PdCr2Te4 in I41/amd, neutral Pd-on-Te antisite, 28-atom cell, from the pure elements | PET-OMat-S (machine-learned potential) | E_form: 1.96 eV
Na₂LiIrCl₆ in #146, Cuᵢ×, 40-site supercell, all Δμ = 0 relative to the elemental phases | DFT (PBEsol) | E_form: 2.03 eV
InGa₂AlP₄ in #156, P(Al)×, 32-site supercell, all Δμ = 0 relative to the elemental phases | vdW-DF-C09 (remark: doubtful: it includes the strain energy of another functional's geometry) | E_form: 2.70 eV
Pt₄Cu₅Ge in #2, V(Pt)× (next to 7 Cu, 2 Ge and 3 Pt), 30-site supercell, all Δμ = 0 relative to the elemental phases | DFT (PBEsol) | E_form: 1.45 eV
Ba₂Pt₄InSn in #164, Sn(Pt)× (next to 3 Pt and 3 Sn), 32-site supercell, all Δμ = 0 relative to the elemental phases | r2SCAN+SOC (remark: doubtful: it includes the strain energy of another functional's geometry) | E_form: 0.62 eV
SrSnS₂ in #31, V(Sn)×, 32-site supercell, all Δμ = 0 relative to the elemental phases | WC (remark: doubtful: it includes the strain energy of another functional's geometry) | E_form: 1.13 eV
Bi₂Sb₄SeTe₈, Se(Sb)× (site 3 of 4) in a sheet, 30-site supercell, all Δμ = 0 relative to the elemental phases | SevenNet-l3i5 (machine-learned potential) | E_form: 0.74 eV
MnRuNiGa in #216, Ru(Ga)×, 32-site supercell, all Δμ = 0 relative to the elemental phases | r2SCAN meta-GGA | E_form: 2.20 eV
AlB₂P₂As in #36, V(As)×, 72-site supercell, all Δμ = 0 relative to the elemental phases | PET-OMat-S (machine-learned potential) | E_form: 2.60 eV
ScPd₅S in #123, Sc(Pd)× (12-fold site), 28-site supercell, all Δμ = 0 relative to the elemental phases | OFR2 (remark: doubtful: it includes the strain energy of another functional's geometry) | E_form: 0.18 eV
YRu₂Ga₂B in #123, B(Ga)×, 24-site supercell, all Δμ = 0 relative to the elemental phases | WC (remark: doubtful: it includes the strain energy of another functional's geometry) | E_form: 1.21 eV
WMo3S2Te6 in Cm, neutral Te vacancy (site 5 of 6), 24-atom cell, from the pure elements | PET-OMat-S (machine-learned potential) (remark: doubtful: it includes the strain energy of another functional's geometry) | E_form: 2.57 eV
Sr₂RhPt₃Si₄ in #115, V(Pt)× (4-fold site), 30-site supercell, all Δμ = 0 relative to the elemental phases | BEEF-vdW (remark: doubtful: it includes the strain energy of another functional's geometry) | E_form: 2.62 eV
Pb₄Sn₂Se₃Te₃ in #1, Te(Se)× (site 2 of 3), 24-site supercell, all Δμ = 0 relative to the elemental phases | HSE06 hybrid DFT (remark: doubtful: it includes the strain energy of another functional's geometry) | E_form: 0.38 eV
LiAlO₂ in #141, V(Al)×, 40-site supercell, all Δμ = 0 relative to the elemental phases | AM05 (remark: doubtful: it includes the strain energy of another functional's geometry) | E_form: 11.90 eV
Sr2HfAlO6 in Fm-3m, neutral Hf vacancy, 40-atom cell, from the pure elements | PET-OMAD-S (machine-learned potential) | E_form: 16.98 eV